Simulation summary

C6H8CdI2N4 (C2/c, monoclinic); r2SCAN+rVV10; energy spacing of the two uppermost valence bands: 0.00 eV